According to RPBE on rescaled r²SCAN geometries, a free-standing 0.62 nm thick (111) film of NiSi2 [Fm-3m] (6 atomic layers, both faces Si-terminated and cut 0.78 Å above the next Ni layer, with 8 Cl atoms/nm² adsorbed in an ordered layer on the top face) (remark: not checked against measurements) has an adsorption energy per Cl atom (against ½ Cl2, negative if bound, without zero-point energy) of -1.67 eV. At the r²SCAN + a Boltzmann size-effect model level, fluorite-type PtGa2 [Fm-3m] ((001) top surface, current in that plane and perpendicular to [110], single crystal with fully diffuse surfaces) (remark: not checked against measurements; its bulk resistivity comes from a calculation that missed its lab check) shows a thin-film resistivity at 295 K (5 nm thick) of 20.3 μΩ cm, a thin-film resistivity at 295 K (10 nm thick) of 15.6 μΩ cm and a thin-film resistivity at 295 K (20 nm thick) of 13.0 μΩ cm. According to r²SCAN ΔSCF on r²SCAN+rVV10 geometries, a surface Ga atom (bonded to 3 O, and to O of the adsorbate; 0.2 Å below the adsorbate-free surface's top heavy atom) beside reacted acetylacetone (enol) (split into C5H7O2 (on Ga) and H (on O)) on adsorbate-free β-Ga2O3(010) (coverage 0.73 per nm²) (remark: its lab check passed, but had no case like this; the surface is metastable, as it has a lower form; its calibration, in a metal, may not carry over; other products may be lower) has a core-level Ga 2p3/2 binding energy (from the vacuum level of the adsorbate-free surface, calibrated to one measured line) of 1122.98 eV. At the ωB97X-D3(BJ) level, gaseous GaMe(OH) (name: hydroxo(methyl)gallium) shows a Ga-C distance of 1.993 Å, a Ga-O distance of 1.807 Å and a C-Ga-O angle of 113 degrees. At the HSE06 on r²SCAN geometries level, an O atom (neighbours Ga at 1.79 Å (which has 3 O), Zn at 1.94 Å (4 O), Zn at 1.95 Å (4 O); 3.01 Å from the defect) at an O vacancy (charge +1; the missing O was bonded to 2 Ga and 1 Zn; nearest metals Ga at 1.7 Å, Zn at 1.9 Å, In at 2.8 Å, Ga at 2.8 Å and In at 3.4 Å) in amorphous InGaZnO4 (remark: a learned potential made the glass; this form is never the stable one in HSE06) shows a net s spin on the atom (in its PAW sphere) of 0.005 electrons and a net p spin on the atom (in its PAW sphere) of 0.062 electrons. At the LAK on r²SCAN geometries level, Sb-doped ZnO (P63mc, 6.25% of Zn sites substituted, 2.6×10²¹ cm⁻³) (periodic array of neutral dopants, at the undoped r2SCAN lattice, site symmetry 1, no spin-orbit coupling) (remark: the same calculation in HSE06 missed its lab check; another form is close in energy, and other methods may prefer it) shows an optical effective mass along c (undoped host with as many electrons in rigid bands) of 0.567 m_e and an optical effective mass perpendicular to c (undoped host with as many electrons in rigid bands) of 0.586 m_e. According to ωB97M-V//r²SCAN+rVV10, the reaction AlMe2(OiPr) → AlMe(OiPr)* + Me* (AlMe2(OiPr) = isopropoxodimethylaluminium) on amorphous HfO2 surface with an OH density of 6.7 nm⁻² (1.19 nm² cell) (remark: r2SCAN+rVV10 missed its lab check on barriers; one patch of a glass that a learned potential made) has a transition-state energy (relative to the separated reactants) of -2.04 eV. At the LAK level, an O vacancy in a stack of amorphous SiO2 between Ru(0001) electrodes with 1.1 more O per nm² (3.8 Å from the electrode's outer plane at interface 1, in the amorphous SiO2, at a site bonded to 2 Si, 10.5×10¹³ per cm²) (remark: one site in one model; not checked against measurements) shows a formation energy at the electrode's Fermi level (against O2 molecules) of 5.36 eV, a scavenging energy to move this site's O into the electrode (negative if favourable) (between the electrode's inner atoms) of 6.23 eV and an energy to move this site's O to the nearer interface (negative if favourable) of 2.29 eV. According to DFT (r2SCAN), the point defect V(Sn) in tetragonal tin monoxide (charge -2) has a Bader charge of O (mean over 4 atoms 2.5 Å from the defect's centre) of -1.29 e, a Bader charge of Sn (mean over 4 atoms 3.5 Å from the defect's centre) of 1.32 e, a Bader charge of Sn (mean over 2 atoms 3.7 Å from the defect's centre) of 1.31 e and a Bader charge of Sn (mean over 6 atoms 3.8 Å from the defect's centre) of 1.31 e. At the hybrid DFT (HSE06) level, the point defect N(i) in zinc oxide (in its lowest form at each charge) (remark: not checked against measurements) shows a lowest principal value of the elastic dipole (positive if it expands the crystal) (charge +1, Fermi level at the valence band top) of 12.3 eV, a middle principal value of the elastic dipole (positive if it expands the crystal) (charge +1, Fermi level at the valence band top) of 13.0 eV and a highest principal value of the elastic dipole (positive if it expands the crystal) (charge +1, Fermi level at the valence band top) of 15.8 eV. According to DFT (r2SCAN), hexagonal aluminum nitride [No. 186] (wurtzite structure, in tension along [10-10], other stresses relaxed) has a strain energy (at 1% tensile strain) of 1.1 meV/atom, a strain energy (at 2.5% tensile strain) of 7.0 meV/atom, a strain energy (at 5% tensile strain) of 27.5 meV/atom, a strain energy (at 7.5% tensile strain) of 60.7 meV/atom, a strain energy (at 10% tensile strain) of 105.2 meV/atom and a strain energy (at 12.5% tensile strain) of 159.4 meV/atom. According to LAK on r²SCAN geometries, heavily doped GaAs (F-43m) with 3.12% substitution of Ga by Si ([Si] = 6.9×10²⁰ cm⁻³) (periodic array of neutral dopants, at the undoped r2SCAN lattice, no spin-orbit coupling) (remark: the same calculation in HSE06 missed its lab check; the sampled k-points may miss some valleys) has a Fermi level above the valence band edge of 1.915 eV, a rise of the absorption edge of 0.553 eV, an optical effective mass of the electrons of 0.214 m_e and a unscreened plasma energy of 2.10 eV.